La2ScAg2 [P4/mbm] by r2SCAN -> width of hyperbolic range 0.00 eV, mean interband ε2 from 800 to 2500 nm 48
tetragonal barium nickel bismuth arsenide (BaNiBiAs) [P4/nmm] by r2SCAN+rVV10 -> nearest neighbours (Ni–As) 2.40 Å, nearest neighbours (Bi–Bi) 3.07 Å, nearest neighbours (Ba–Ni) 3.41 Å
triclinic AgMgS₂O₈ [P1̄] by r2SCAN -> gap slope with pressure -6.2 meV/GPa, theoretical gap slope with log volume 0.18 eV, theoretical least direct gap slope with log volume 0.37 eV, log moment slope with log volume -0.12, hydrostatic bulk modulus 29.0 GPa
SrCaCuGe3 [Fmmm] by r2SCAN -> mean Bader charge (Sr) 1.37 e, mean Bader charge (Ca) 1.43 e, mean Bader charge (Cu) -0.40 e, mean Bader charge (Ge) -0.80 e
tetragonal Ca-Zn-Al compound Ca₂ZnAl₇ [P4̄m2] by r2SCAN -> nearest neighbours (Al–Al) 2.55 Å, nearest neighbours (Zn–Al) 2.61 Å, nearest neighbours (Ca–Al) 3.27 Å
triclinic C₂₂H₂₄CoN₄O₈ [P1̄] by r2SCAN+rVV10 -> mean Bader basin volume (N) 12.4 Å³, mean Bader basin volume (H) 4.7 Å³, mean Bader basin volume (Co) 9.3 Å³, mean Bader basin volume (C) 10.1 Å³, mean Bader basin volume (O) 17.1 Å³
triclinic CaFe₄P₄O₁₆ [P1̄] by r2SCAN+U -> field gradient Vzz (Ca) 5.37 ×10²¹ V/m², field gradient's asymmetry (Ca) 0.46, quadrupole coupling size (Ca) 5.30 MHz, highest NQR line (Ca) 1.11 MHz
orthorhombic MgTeO₄ [Pbcn] by HSE06 -> theoretical least direct gap 3.91 eV, theoretical band gap with spin-orbit coupling 3.90 eV, theoretical least direct gap with spin-orbit coupling 3.92 eV
SrNi2Sb2 [P4/nmm] by r2SCAN -> reflectance (450 nm) 31 %, reflectance (550 nm) 36 %, reflectance (633 nm) 45 %, reflectance (650 nm) 47 %
Pt2Ga2Bi [I4/mmm] by r2SCAN -> field gradient Vzz (Ga) -1.08 ×10²¹ V/m², field gradient's asymmetry (Ga) 0.00, quadrupole coupling size (Ga) 4.45 MHz, highest NQR line (Ga) 2.22 MHz, field gradient Vzz (Bi) 5.09 ×10²¹ V/m², field gradient's asymmetry (Bi) 0.00
hexagonal gadolinium palladium antimonide (GdPdSb) [P6₃mc] by r2SCAN -> volume 22.9 Å³ per atom
orthorhombic AuK₄OBr [Cmcm] by r2SCAN+rVV10 -> energy above hull 30 meV/atom, cohesive energy 2.83 eV/atom, density 3.48 g/cm³, formation energy with spin-orbit coupling -1.116 eV/atom
hexagonal C₄H₁₂BrP [P6₃mc] by r2SCAN+rVV10 -> bulk modulus 8 GPa
monoclinic rubidium lithium thallium chloride (RbLiTlCl₃) [P2₁/m] by r2SCAN+rVV10 -> electron mass (at 2° from the normal to the bc plane) 0.55 m_e, electron mass (along b) 1.1 m_e, electron mass (at 2° from c) 6.3 m_e
orthorhombic Th-Pt-Al compound Th₃Pt₄Al₄ [Immm] by r2SCAN -> interband ε2 (0.5 eV) 90, interband ε2 (0.75 eV) 48, interband ε2 (1 eV) 29, interband ε2 (1.25 eV) 22, interband ε2 (1.5 eV) 21, interband ε2 (2 eV) 18
monoclinic Ga₂TeS₂ [Cc] by HSE06 -> theoretical least direct gap 2.53 eV, theoretical band gap with spin-orbit coupling 2.37 eV, theoretical least direct gap with spin-orbit coupling 2.37 eV
orthorhombic cesium potassium tin chloride (CsK₂Sn₂Cl₇) [Imm2] by r2SCAN+rVV10 -> electron mass (along a) 0.21 m_e, electron mass (along c) 1.6 m_e
trigonal ordered Cs₁.₅K₀.₅TeO₃ [P3̄m1] by r2SCAN+rVV10 -> electron density of states mass 2.5 m_e, effective density of conduction states at 300 K 1e+20 per cm³, distance to the next conduction band 0.00 eV, hole mass 5.8 m_e, hole density of states mass 14 m_e, effective density of valence states at 300 K 1.3e+21 per cm³
Ba2SrGe2 [C2/c] by r2SCAN -> sunlight absorbed by an opaque piece 59 %, daylight through a 10 nm film 31 %, width of hyperbolic range 0.00 eV, mean interband ε2 from 800 to 2500 nm 10
orthorhombic scandium gold silicide (Sc₅Au₂Si₂) [Cmce] by r2SCAN -> volume 19.8 Å³ per atom
tetragonal Ag-Au-Zn compound Ag₂AuZn₅ [I4/mmm] by r2SCAN -> mean Bader charge (Ag) -0.24 e, mean Bader charge (Au) -0.94 e, mean Bader charge (Zn) 0.28 e
tetragonal La-Ir-Cu-Ga compound LaIrCuGa₂ [P4/nmm] by r2SCAN -> resistivity times mean free path along worst axis 17.6 ×10⁻¹⁶ Ω m²
tetragonal La-Ag-Ga-Al compound LaAgGa₂Al₄ [P4/mmm] by r2SCAN -> states at the Fermi level 0.25 per eV per atom
hexagonal Sr-Pd-In compound Sr₂Pd₇In₁₂ [P6̄] by r2SCAN -> resistivity times mean free path along worst axis 40.5 ×10⁻¹⁶ Ω m²